Simulation summary

Calculations on monoclinic Tb2PrRb3Te6 (C2/m) with r²SCAN+rVV10 yield a nearest neighbours (Tb–Te) of 3.11 Å, a nearest neighbours (Pr–Te) of 3.19 Å and a nearest neighbours (Rb–Te) of 3.58 Å. Calculations on rhombohedral CaBiTiP3O12 (R3c) with DFT (r2SCAN) yield a mean Bader basin volume (Ca) of 12.9 Å³, a mean Bader basin volume (Bi) of 17.3 Å³, a mean Bader basin volume (Ti) of 7.4 Å³, a mean Bader basin volume (P) of 2.9 Å³ and a mean Bader basin volume (O) of 15.7 Å³.